CaO(100) covered by CoSn(10-10) was studied in r2SCAN+rVV10 (remark: this method failed a lab check: work of separation), where its work of separation equals 1.00 J m-2.
Within r2SCAN+rVV10, Pt<sub>2</sub>Ge(10-10) covered by W<sub>2</sub>B(101) is found to have a work of separation of 4.45 J m-2, a minimum distance across the interface d<sub>min</sub> of 2.12 angstrom and a ΔΦ (W<sub>2</sub>B relative to Pt<sub>2</sub>Ge) of -0.637 eV.
Within r2SCAN+rVV10, LaSF(001) covered by RuO<sub>2</sub>(110) (remark: this method failed a lab check: work of separation) is found to have a work of separation of 1.06 J m-2.
CdZnTe<sub>2</sub>(001) [zincblende (100)] covered by Sr<sub>4</sub>P<sub>2</sub>O(101), fit 2 was studied in r2SCAN+rVV10, where its work of separation equals 1.05 J m-2, its minimum distance across the interface d<sub>min</sub> equals 2.27 angstrom and its interface dipole barrier equals -2.08 eV.